Calculated properties

According to vdW-DF3-opt1, SrMgS2O8 [R-3] (-1.5% biaxial strain in the (0001) plane) has an elastic strain energy of 2.559 meV/atom and an average in-plane stress (σ_xx + σ_yy)/2 (tensile > 0) of -2.275 GPa.

At the r2SCAN+SOC level, Pt3Cd [Cmmm] shows an atomic volume of 16.0 Å³ per atom.